Calculated properties

PBEsol ΔSCF on r2SCAN+rVV10 geometries predicts that a C atom (in C2H6In; bonded to 3 H and In; one of 2 alike) of the adsorbed product of the step InMe3 → InMe2* + Me* on clean Ru(0001) (areal coverage of 0.99 per square nanometer) (remark: its lab check passed, but had no case like this; the product may have lower forms) has a core-level C 1s binding energy (from the Fermi level, calibrated to one measured line) of 282.91 eV.
PBEsol ΔSCF on r2SCAN+rVV10 geometries predicts that a C atom (in C4H12NSi; bonded to 3 H and N; one of 2 alike) of the adsorbed product of the step O-H* + SiMe2(NMe2)2 → O-SiMe2(NMe2)* + HNMe2 on (-111)-oriented monoclinic HfO2 after surface hydroxylation (2.3 × 10¹⁴ terminal and 2.3 × 10¹⁴ bridging OH groups/cm²) (areal coverage of 0.76 per square nanometer) (remark: its lab check passed, but had no case like this; the product may have lower forms) has a core-level C 1s binding energy (from the vacuum level of the adsorbate-free surface, calibrated to one measured line) of 290.43 eV.
PBEsol ΔSCF on r2SCAN+rVV10 geometries predicts that a C atom (bonded to 3 H and C) of intact adsorbed EtSH on clean Al(111) (areal coverage of 0.91 per square nanometer) (remark: its lab check passed, but had no case like this; the hole is probably overscreened in this small cell) has a core-level C 1s binding energy (from the Fermi level, calibrated to one measured line) of 285.67 eV.
r2SCAN ΔSCF on r2SCAN+rVV10 geometries predicts that a C atom (in C9H23HfN3; bonded to 3 H and N; C-N 1.46 Å) of the adsorbed product of the step O-Hf(NEtMe)3* + H → O-Hf(NEtMe)2(NMeCHMe)* + H2 (earlier: Hf(NEtMe)4 binds at O-H and loses NEtMe as HNEtMe) on α-cristobalite SiO2(101) with 4.9 single silanols per nm² (coverage 0.61 per nm²) (remark: its lab check passed, but had no case like this; the product may have lower forms) has a core-level C 1s binding energy (from the vacuum level of the adsorbate-free surface, calibrated to one measured line) of 291.19 eV.
PBEsol ΔSCF on r2SCAN+rVV10 geometries predicts that a C atom (in CH3O; bonded to 3 H and O) of reacted MeOH (split into CH3O (on Mo) and H (on Mo)) on clean Mo(110) (areal coverage of 0.89 per square nanometer) (remark: other products may be lower) has a core-level C 1s binding energy (from the Fermi level, calibrated to one measured line) of 286.19 eV.
HSE06 ΔSCF on r2SCAN+rVV10 geometries gives a C atom (bonded to 2 C and S) of gaseous benzenethiol (PhSH) (free molecule) a core-level C 1s binding energy (from the vacuum level, calibrated to one measured line) of 291.21 eV and a core-level C 1s binding-energy shift (relative to C bonded to 4 H in gaseous CH4) of 0.37 eV.
r2SCAN ΔSCF on r2SCAN+rVV10 geometries predicts that a C atom (bonded to H, O and 2 C) of intact adsorbed iPrOH on clean c-TaN(100) with a distorted structure (areal coverage of 0.65 per square nanometer) (remark: its lab check passed, but had no case like this; the thin slab distorts; the surface is metastable, as it has a lower form; the slab is probably too thin, so it may be 0.4 eV off; the hole is probably overscreened in this small cell) has a core-level C 1s binding energy (from the Fermi level, calibrated to one measured line) of 287.84 eV.
r2SCAN ΔSCF on r2SCAN+rVV10 geometries gives a C atom (bonded to 2 O and C, and to Ru of the surface) of intact adsorbed acetic acid on bare RuAl(110) (coverage 1.00 per nm²) (remark: its lab check passed, but had no case like this) a core-level C 1s binding energy (from the Fermi level, calibrated to one measured line) of 286.84 eV.
r2SCAN ΔSCF on r2SCAN+rVV10 geometries gives a C atom (bonded to 3 H and C; one of 2 alike) of gaseous 2-butyne (isolated molecule) a core-level C 1s binding energy (from the vacuum level, calibrated to one measured line) of 291.43 eV, a core-level C 1s binding-energy shift (relative to C bonded to 4 H in gaseous CH4) of 0.58 eV, an initial-state part of the C 1s shift (relative to C bonded to 4 H in gaseous CH4) of 0.97 eV and a final-state (screening) part of the C 1s shift (relative to C bonded to 4 H in gaseous CH4) of -0.39 eV.
HSE06 ΔSCF on r2SCAN+rVV10 geometries predicts that a C atom (bonded to 3 H and Si; C-Si 1.88 Å) of intact adsorbed SiMe2(NMe2)2 on amorphous Al2O3 with 7.2 OH per nm² (coverage 0.90 per nm²) (remark: its lab check passed, but had no case like this; one small patch, and a learned potential made the glass; the surface is metastable, as it has a lower form) has a core-level C 1s binding energy (from the vacuum level of the adsorbate-free surface, calibrated to one measured line) of 290.28 eV.
r2SCAN ΔSCF on r2SCAN+rVV10 geometries gives a C atom (bonded to 3 H and N; C-N 1.44 Å) of gaseous N,N'-dimethyl-2,4-pentanediimine (enamine) (Hnacnac) (isolated molecule) a core-level C 1s binding energy (from the vacuum level, calibrated to one measured line) of 291.58 eV, a core-level C 1s binding-energy shift (relative to C bonded to 4 H in gaseous CH4) of 0.74 eV, an initial-state part of the C 1s shift (relative to C bonded to 4 H in gaseous CH4) of 1.43 eV and a final-state (screening) part of the C 1s shift (relative to C bonded to 4 H in gaseous CH4) of -0.69 eV.
RPBE ΔSCF on r2SCAN+rVV10 geometries predicts that a C atom (bonded to 3 H and C; one of 8 alike) of gaseous tetrakis(diethylamido)zirconium (Zr(NEt2)4) (isolated molecule) (remark: its lab check passed, but lacked some of these elements) has a core-level C 1s binding energy (from the vacuum level, calibrated to one measured line) of 289.91 eV and a core-level C 1s binding-energy shift (relative to C bonded to 4 H in gaseous CH4) of -0.93 eV.
RPBE ΔSCF on r2SCAN+rVV10 geometries predicts that a C atom (in C14H17Ru; bonded to 2 H and C, and to Ir of the surface) of the adsorbed product of the step Ru(EtCp)2 → C14H17Ru* + H* (Ru(EtCp)2 dissociates at a C-H bond of an ethyl's CH3) on clean Ir(111) (areal coverage of 0.98 per square nanometer) (remark: its lab check passed, but had no case like this; the product may have lower forms) has a core-level C 1s binding energy (from the Fermi level, calibrated to one measured line) of 283.20 eV.
HSE06 ΔSCF on r2SCAN+rVV10 geometries predicts that a C atom (in C6H15O3Si; bonded to 2 H, O and C; one of 3 alike) of the adsorbed product of the step N-H* + Si(OEt)4 → N-Si(OEt)3* + EtOH on β-Si3N4(0001) surface with 6.0 NH2 and 6.0 NH groups per nm² (areal coverage of 0.67 per square nanometer) (remark: its lab check passed, but had no case like this; the product may have lower forms) has a core-level C 1s binding energy (from the vacuum level of the adsorbate-free surface, calibrated to one measured line) of 290.97 eV.
r2SCAN ΔSCF on r2SCAN+rVV10 geometries predicts that a C atom (in C2H3O; bonded to 3 H and C) of reacted acetic acid (split into C2H3O (on Ta) and OH (on Ta)) on clean Ta(110) (areal coverage of 0.81 per square nanometer) (remark: other products may be lower) has a core-level C 1s binding energy (from the Fermi level, calibrated to one measured line) of 284.75 eV.
PBEsol ΔSCF on r2SCAN+rVV10 geometries gives a C atom (bonded to H and 2 N) of intact adsorbed 1,2,4-triazole on clean W(110) (areal coverage of 0.88 per square nanometer) (remark: its lab check passed, but had no case like this) a core-level C 1s binding energy (from the Fermi level, calibrated to one measured line) of 285.85 eV.
LAK ΔSCF on r2SCAN geometries gives an added C atom (bonded to 3 Ti at 2.09 to 2.17 Å and 2 Zr at 2.17 to 2.82 Å; 1.4 Å outside the electrode's outer plane that the polarization points away from) at C on O's site (1.4 Å outside the electrode's outer plane that the polarization points away from) in a stack of orthorhombic Hf0.5Zr0.5O2 thin film between (111)-oriented TiN electrodes, with 5.6 additional oxygen atoms per square nanometer (remark: atoms' shifts narrowly missed their lab check; one small model of the interface; the oxide has a head-to-head domain wall; the oxide's binding energies are probably too high) a core-level C 1s binding energy (from the Fermi level, calibrated to one measured line) of 282.03 eV.
r2SCAN ΔSCF on r2SCAN+rVV10 geometries gives a C atom (bonded to 3 H and Al; one of 2 alike) of intact adsorbed AlMe2Cl on Si(100)(2×1) with 0.5 ML OH and 0.5 ML H paired on each dimer, with OH confined to one side of the row (areal coverage of 0.85 per square nanometer) (remark: its lab check passed, but had no case like this) a core-level C 1s binding energy (from the vacuum level of the adsorbate-free surface, calibrated to one measured line) of 287.87 eV.
r2SCAN ΔSCF on r2SCAN+rVV10 geometries gives a C atom (in CO; bonded to O, and to 3 Cu of the surface) of reacted W(CO)6 (split into C5O5W (on Cu) and CO (on Cu)) on clean Cu(111) (areal coverage of 1.14 per square nanometer) (remark: its lab check passed, but had no case like this; other products may be lower) a core-level C 1s binding energy (from the Fermi level, calibrated to one measured line) of 285.61 eV.
PBEsol ΔSCF on r2SCAN+rVV10 geometries gives a C atom (bonded to H, 2 C and Co; one of 5 alike) of intact adsorbed CoCp(CO)2 on NiAl(110) (clean surface) (areal coverage of 1.08 per square nanometer) (remark: its lab check passed, but had no case like this) a core-level C 1s binding energy (from the Fermi level, calibrated to one measured line) of 284.46 eV.
HSE06 ΔSCF on r2SCAN+rVV10 geometries gives a C atom (in C6H13S; bonded to 2 H, C and S) of reacted HexSH (split into C6H13S (on Zr) and H (on O)) on hydroxyl-covered monoclinic ZrO2(-111) with a bridging OH density of 4.5 × 10¹⁴ cm⁻² (areal coverage of 0.75 per square nanometer) (remark: its lab check passed, but had no case like this; other products may be lower) a core-level C 1s binding energy (from the vacuum level of the adsorbate-free surface, calibrated to one measured line) of 289.41 eV.
PBEsol ΔSCF on r2SCAN+rVV10 geometries gives a C atom (bonded to 3 H and N; one of 6 alike) of intact adsorbed ZrCp(NMe2)3 on bare CoSi2(111), ending in a Si-Co-Si trilayer (coverage 0.91 per nm²) (remark: its lab check passed, but had no case like this) a core-level C 1s binding energy (from the Fermi level, calibrated to one measured line) of 285.37 eV.
r2SCAN ΔSCF on r2SCAN+rVV10 geometries predicts that a C atom (in C2H6N; bonded to 3 H and N; one of 2 alike) of reacted ZrCp(NMe2)3 (split into C9H17N2Zr (on O and Zn) and C2H6N (on Ga)) on clean amorphous InGaZnO4 surface (areal coverage of 0.86 per square nanometer) (remark: its lab check passed, but had no case like this; one small patch, and a learned potential made the glass; other products may be lower) has a core-level C 1s binding energy (from the vacuum level of the adsorbate-free surface, calibrated to one measured line) of 291.09 eV.
PBEsol ΔSCF on r2SCAN+rVV10 geometries gives a C atom (bonded to 3 H and Al, and to Ni of the surface) of intact adsorbed AlMe2Cl on bare, unpassivated NiSi(010) (space group No. 62, Pnma setting, b shortest) (areal coverage of 0.89 per square nanometer) (remark: its lab check passed, but had no case like this; the thin slab distorts; the surface is metastable, as it has a lower form; at best metastable, as a reacted form is lower) a core-level C 1s binding energy (from the Fermi level, calibrated to one measured line) of 283.68 eV.
PBEsol ΔSCF on r2SCAN+rVV10 geometries predicts that a C atom (bonded to N) of gaseous methyl isocyanide (CNMe) (isolated molecule) has a core-level C 1s binding energy (from the vacuum level, calibrated to one measured line) of 292.35 eV and a core-level C 1s binding-energy shift (relative to C bonded to 4 H in gaseous CH4) of 1.51 eV.
HSE06 ΔSCF on r2SCAN+rVV10 geometries predicts that a C atom (bonded to 3 H and C) of gaseous propene (isolated molecule) has a core-level C 1s binding energy (from the vacuum level, calibrated to one measured line) of 290.88 eV and a core-level C 1s binding-energy shift (relative to C bonded to 4 H in gaseous CH4) of 0.04 eV.
r2SCAN ΔSCF on r2SCAN+rVV10 geometries gives a C atom (in C8H10O2Ru; bonded to 3 H and C; 5.6 Å above the adsorbate-free surface's top heavy atom) of the adsorbed product of the step Ru(dmbd)(CO)3 → Ru(dmbd)(CO)2* + CO* (dmbd = 2,3-dimethylbutadiene) on bare TiN(100) (coverage 0.86 per nm²) (remark: its lab check passed, but had no case like this; the product may have lower forms; the hole is probably overscreened in this small cell; a charge-transfer final state, so the main line may lie higher) a core-level C 1s binding energy (from the Fermi level, calibrated to one measured line) of 285.62 eV.
r2SCAN ΔSCF on r2SCAN+rVV10 geometries gives a C atom (in C4H10Ga; bonded to 2 H, C and Ga; one of 2 alike) of the adsorbed product of the step O-H* + GaEt3 → O-GaEt2* + C2H6 on hydroxyl-terminated wurtzite ZnO(0001) with bridging OH at a surface density of 5.6 nm⁻² (areal coverage of 0.92 per square nanometer) (remark: its lab check passed, but had no case like this; the slab has an unscreened polarization field; the slab's own field lowers the top's lines by roughly 0.2 eV against the substrate's; the product may have lower forms) a core-level C 1s binding energy (from the vacuum level of the adsorbate-free surface, calibrated to one measured line) of 287.06 eV.
RPBE ΔSCF on r2SCAN+rVV10 geometries predicts that a C atom (bonded to 2 H and 2 C) of gaseous trimethoxy(propyl)silane (Si(nPr)(OMe)3) (isolated molecule) has a core-level C 1s binding energy (from the vacuum level, calibrated to one measured line) of 290.52 eV and a core-level C 1s binding-energy shift (relative to C bonded to 4 H in gaseous CH4) of -0.32 eV.
RPBE ΔSCF on r2SCAN+rVV10 geometries gives a C atom (in C2H6ClSi; bonded to 3 H and Si; one of 2 alike) of reacted SiMe2Cl2 (split into C2H6ClSi (on Rh) and Cl (on Rh)) on clean Rh(111) (areal coverage of 1.01 per square nanometer) (remark: its lab check passed, but had no case like this; other products may be lower) a core-level C 1s binding energy (from the Fermi level, calibrated to one measured line) of 283.60 eV.